DFT results

* Sc3SiTe2 [C2/m]: DFT (PBEsol) bulk modulus 73 GPa
* Cl4Mg4SeTe [C2/m, monoclinic]: rev-vdW-DF2 bulk modulus 28 GPa